First-principles data

am-HfO2 with a surface OH concentration of 6.7 per nm², C atom (bonded to 2 H, C and S) of intact adsorbed HexSH, surface coverage 0.84 nm⁻²; HSE06 ΔSCF on r2SCAN+rVV10 geometries (remark: its lab check passed, but had no case like this; one small patch, and a learned potential made the glass); C 1s XPS binding energy referred to the vacuum level of the surface before adsorption and calibrated to a single measured peak 290.19 eV